Relaxed structures from a DFT study of the aqueous cleavage of the Si-Si bond of SiF3-Si(OH)3 (a cluster model of silicon) by HF; 3 further explicit waters

They can include metastable forms and fragments. Learned potentials proposed many of the starting structures.

The reactants' complex (4 F, 10 H, 6 O and 2 Si atoms, singlet), relaxed in B3LYP-D4 in a continuum of water:
22
pbc="F F F"
O -0.818 -1.508 -1.291
Si -1.555 -1.241 0.133
O -2.746 -2.327 0.379
O -2.117 0.273 0.31
Si -0.06 -1.727 1.872
F -0.005 -0.606 3.019
F -0.353 -3.099 2.65
F 1.468 -1.87 1.38
F 1.59 2.108 1.242
O 0.754 0.515 -2.101
O -0.533 2.29 -0.469
O 2.617 0.414 -0.137
H -0.227 -0.804 -1.674
H -3.527 -2.35 -0.196
H -1.569 1.057 0.029
H 0.174 2.403 0.205
H 2.026 0.374 -0.935
H 0.928 0.711 -3.035
H 0.275 1.295 -1.73
H -0.905 3.172 -0.627
H 2.538 -0.456 0.289
H 2.045 1.376 0.686

The products' complex (4 F, 10 H, 6 O and 2 Si atoms, singlet), relaxed in B3LYP-D4 in a continuum of water:
22
pbc="F F F"
O -2.264 -0.733 -1.001
Si -1.251 -2.055 -0.888
O -0.838 -2.323 0.673
O 0.018 -1.685 -1.846
Si 2.268 0.211 0.53
F 2.752 -1.323 0.774
F 3.716 0.58 -0.229
F 0.787 -0.167 1.308
F 2.565 1.307 1.694
O -1.14 1.821 1.805
O -1.067 1.607 -0.712
O 1.382 0.612 -0.843
H -3.092 -0.735 -0.494
H -0.28 -1.644 1.102
H -1.605 0.77 -0.883
H 0.534 -0.877 -1.641
H -0.106 1.326 -0.833
H -0.814 2.663 2.164
H -1.155 1.792 0.31
H -0.432 1.17 1.977
H 1.918 0.954 -1.578
H -1.897 -3.271 -1.389

An intermediate (4 F, 10 H, 6 O and 2 Si atoms, singlet), relaxed in B3LYP-D4 in a continuum of water:
22
pbc="F F F"
O -1.34 0.739 0.987
Si -1.088 -0.877 0.722
O -1.477 -1.104 -0.875
O -2.173 -1.813 1.538
Si 1.12 -1.289 1.386
F 2.148 -0.106 1.865
F 1.718 -1.088 -0.249
F 1.786 -2.783 1.408
F 0.563 -1.479 2.988
O -0.643 0.7 -2.781
O 1.498 1.191 -1.517
O 0.59 2.616 0.375
H -2.219 1.12 0.822
H -1.569 -2.008 -1.212
H -2.009 -1.975 2.481
H -0.514 0.268 -3.64
H 0.655 1.017 -2.101
H -1.025 0.01 -2.187
H 1.698 0.317 -1.082
H 1.187 1.815 -0.745
H 1.213 2.714 1.113
H -0.12 2.016 0.706

An intermediate (4 F, 10 H, 6 O and 2 Si atoms, singlet), relaxed in B3LYP-D4 in a continuum of water:
22
pbc="F F F"
O -0.758 -1.679 0.16
Si 0.252 -0.813 1.163
O -0.804 0.25 1.917
O 0.784 -1.744 2.432
Si 1.97 0.037 -0.22
F 1.073 1.514 -0.503
F 2.738 -1.486 -0.154
F 2.988 0.486 -1.469
F 2.899 0.732 0.985
O 0.814 -0.74 -1.843
O -2.636 1.445 0.406
O -1.249 1.856 -1.543
H -1.564 -2.098 0.501
H -0.471 0.791 2.65
H 1.57 -2.29 2.276
H -2.014 0.989 1.044
H 1.335 -1.31 -2.432
H 0.087 -1.297 -1.491
H -1.94 1.647 -0.658
H -3.351 0.813 0.222
H -0.313 1.713 -1.212
H -1.409 1.186 -2.23

An intermediate (4 F, 10 H, 6 O and 2 Si atoms, singlet), relaxed in B3LYP-D4 in a continuum of water:
22
pbc="F F F"
O -0.005 -2.533 1.91
Si -0.132 -1.165 0.995
O -1.71 -0.762 1.228
O -0.144 -1.909 -0.668
Si 1.549 0.55 0.981
F 2.432 -0.224 2.192
F 2.354 -0.241 -0.289
F 2.637 1.828 0.881
F 0.592 1.441 2.068
O 0.513 1.473 -0.444
O 0.223 -0.263 -2.59
O -2.046 1.838 0.328
H 0.876 -2.919 2.028
H -1.963 0.149 0.952
H -0.016 -1.31 -1.496
H -0.421 1.715 -0.201
H 0.994 -0.453 -3.151
H 0.47 0.997 -1.306
H -0.526 -0.138 -3.197
H -0.786 -2.614 -0.877
H -2.705 2.027 -0.358
H -2.185 2.511 1.014

An intermediate (4 F, 10 H, 6 O and 2 Si atoms, singlet), relaxed in B3LYP-D4 in a continuum of water:
22
pbc="F F F"
O 1.511 0.977 1.134
Si 0.416 1.108 2.446
O -0.952 1.023 1.416
O 0.457 -0.865 2.767
Si -0.849 -2.134 -0.759
F -0.921 -2.181 0.968
F -2.085 -3.197 -0.789
F 0.659 -2.753 -0.673
F -0.782 -2.133 -2.434
O -1.102 -0.494 -0.753
O 1.237 2.448 -1.114
O -0.4 1.175 -2.486
H 2.447 1.013 1.387
H -1.8 1.238 1.835
H -0.042 -1.423 2.109
H 1.363 1.913 -0.283
H -0.723 0.431 -1.826
H -1.1 0.013 0.108
H 0.178 -1.149 3.655
H 2.115 2.52 -1.52
H 0.037 0.738 -3.239
H 0.335 1.732 -1.95
